Simulation summary

With r2SCAN, we obtain for Zn<sub>2</sub>HgBa (R3m, no. 160) (in the unit cell of BaMgZn<sub>2</sub>) a ⟨d<sub>NN</sub>⟩ of 2.905 Å and a Hg-site bond length averaged over the 6 nearest neighbours of 2.846 Å.
With r2SCAN, we obtain for TlRhFeHf (F-43m, no. 216) a ΔH<sub>f</sub> of -0.10 eV atom⁻¹.